Computed values

We ran rev-vdW-DF2//r²SCAN+rVV10 on the reaction HCl(g) → HCl(surface, split or whole) on initially clean Si(100)-p(2×2) with buckled dimers after adsorption of 3.4 HCl molecules per nm² (1.18 nm² cell) (remark: r2SCAN+rVV10 missed its lab check on metals) and found that its mean ΔE<sub>rxn</sub> from zero up to this coverage is -2.73 eV and its mean differential reaction energy over the coverage step from 1.7 per nm² to this coverage is -2.77 eV. When the reaction OH(surface) + 1/2 F2(g) → F(surface) + 1/2 O2(g) + 1/2 H2(g) on hydroxylated monoclinic ZrO2(-111), with 4.5 bridging OH per nm², after replacing 0.8 OH per nm² by F (1.33 nm² cell) is calculated with RPBE//r²SCAN+rVV10 (remark: not checked against measurements), the mean ΔE<sub>rxn</sub> from zero up to this coverage is -1.10 eV. When the reaction N(g) → N(surface) on N/Cu(110) with 1.4 N atoms nm⁻² adsorbed on the originally clean surface (0.72 nm² cell) is calculated with rev-vdW-DF2//r²SCAN+rVV10 (remark: r2SCAN+rVV10 missed its lab check), the mean ΔE<sub>rxn</sub> from zero up to this coverage is -4.24 eV. We ran RPBE//r²SCAN+rVV10 on the reaction N(surface) + 3/2 Br2(g) → 3 Br(surface) + 1/2 N2(g) on initially bare AlN(10-10), after replacing 2.2 N per nm² by 3 Br each (0.93 nm² cell) (remark: not checked against measurements) and found that its mean ΔE<sub>rxn</sub> from zero up to this coverage is -4.19 eV. When the reaction 1/2 H2(g) → H(surface) on initially bare NiSi(010), in the setting Pnma, whose b is the shortest axis, after adsorbing 7.1 H per nm² (1.13 nm² cell) is calculated with r²SCAN+rVV10 (remark: not checked against measurements; a rebuilt layer, which a real surface needn't reach; the starting surface has a lower form), the mean ΔE<sub>rxn</sub> from zero up to this coverage is -0.55 eV and the mean differential reaction energy over the coverage step from 3.5 per nm² to this coverage is -0.46 eV. When the reaction OH(surface) + 1/2 Br2(g) → Br(surface) + 1/2 O2(g) + 1/2 H2(g) on amorphous HfO<sub>2</sub> with 0.8 Br per nm² put in place of OH, relative to a starting surface with 6.7 OH per nm² (1.20 nm² cell) is calculated with RPBE//r²SCAN+rVV10 (remark: not checked against measurements; one patch of a glass that a learned potential made), the mean ΔE<sub>rxn</sub> from zero up to this coverage is 1.23 eV. When the reaction H(g) → H(surface) on H adsorbed on clean TiN(100), coverage 8.4 nm⁻² (0.71 nm² cell) is calculated with rev-vdW-DF2//r²SCAN+rVV10 (remark: not checked against measurements; a rebuilt layer, which a real surface needn't reach), the mean ΔE<sub>rxn</sub> from zero up to this coverage is -2.37 eV. When the reaction HCl(g) → HCl(surface, split or whole) on initially bare a-Al<sub>2</sub>O<sub>3</sub> with 9.9 HCl adsorbed per nm² (1.11 nm² cell) is calculated with RPA@PBEsol//r²SCAN+rVV10 (remark: not checked against measurements; a rebuilt layer, which a real surface needn't reach; one patch of a glass that a learned potential made), the mean ΔE<sub>rxn</sub> from zero up to this coverage is -0.93 eV. When the reaction H2O(g) → O(surface) + H2(g) on originally adsorbate-free Ge(100) with buckled dimer rows in p(2×2) order, with 1.6 O nm⁻² added by adsorption (1.28 nm² cell) is calculated with rev-vdW-DF2//r²SCAN+rVV10 (remark: r2SCAN+rVV10 missed its lab check on metals; a rebuilt layer, which a real surface needn't reach), the mean ΔE<sub>rxn</sub> from zero up to this coverage is -0.02 eV. When the reaction N(surface) + 3 HF(g) → 3 F(surface) + NH3(g) on initially adsorbate-free β-Si<sub>3</sub>N<sub>4</sub>(0001) surface in a rearranged configuration, with N atoms replaced at an areal density of 4.0 nm⁻², each by 3 F (1.50 nm² cell) is calculated with rev-vdW-DF2//r²SCAN+rVV10 (remark: not checked against measurements; a rebuilt layer, which a real surface needn't reach; its edge-sharing tetrahedra may be unusually reactive), the mean ΔE<sub>rxn</sub> from zero up to this coverage is -6.07 eV and the mean differential reaction energy over the coverage step from 2.7 per nm² to this coverage is -4.45 eV. When the reaction H2O(g) → O(surface) + H2(g) on O/Al(110) with 13.3 O atoms nm⁻² adsorbed on the originally clean surface (0.90 nm² cell) is calculated with r²SCAN+rVV10 (remark: this method missed its lab check; a rebuilt layer, which a real surface needn't reach), the mean ΔE<sub>rxn</sub> from zero up to this coverage is -2.44 eV. When the reaction O(surface) + H2S(g) → S(surface) + H2O(g) on initially bare anatase TiO2(101), after replacing 7.8 O per nm² by S (1.16 nm² cell) is calculated with r²SCAN+rVV10 (remark: not checked against measurements), the mean ΔE<sub>rxn</sub> from zero up to this coverage is 0.53 eV and the mean differential reaction energy over the coverage step from 5.2 per nm² to this coverage is 1.13 eV. When the reaction HF(g) → HF(surface, split or whole) on initially bare Si0.5Ge0.5(100), with buckled dimers (p(2×2)), after adsorbing 1.6 HF per nm² (1.23 nm² cell) is calculated with r²SCAN+rVV10 (remark: this method missed its lab check on metals; one random arrangement of the alloy), the mean ΔE<sub>rxn</sub> from zero up to this coverage is -2.69 eV and the mean differential reaction energy over the coverage step from 0.8 per nm² to this coverage is -2.76 eV. When the reaction HF(g) → HF(surface, split or whole) on 4H-SiC(0001), with one H on each top Si atom, after adsorbing 2.0 HF per nm² (0.98 nm² cell) is calculated with (RPA+rSE)@PBEsol//r²SCAN+rVV10 (remark: r2SCAN+rVV10 missed its lab check on metals; a rebuilt layer, which a real surface needn't reach; on the hexagonally stacked one of this polytype's two terraces), the mean ΔE<sub>rxn</sub> from zero up to this coverage is -0.96 eV. When the reaction H(g) → H(surface) on InGaZnO<sub>4</sub> (amorphous, initially clean) + 15.5 H(ads) per nm² (1.16 nm² cell) is calculated with HSE06//r²SCAN+rVV10 (remark: not checked against measurements; a rebuilt layer, which a real surface needn't reach; electrons probably enter the slab's conduction band, so it's sensitive to the cell and method; one patch of a glass that a learned potential made), the mean ΔE<sub>rxn</sub> from zero up to this coverage is -2.57 eV. We ran RPBE//r²SCAN+rVV10 on the reaction F(g) → F(surface) on initially bare InP(110), after adsorbing 12.2 F per nm² (1.47 nm² cell) (remark: r2SCAN+rVV10 missed its lab check on metals; a rebuilt layer, which a real surface needn't reach) and found that its mean ΔE<sub>rxn</sub> from zero up to this coverage is -3.99 eV.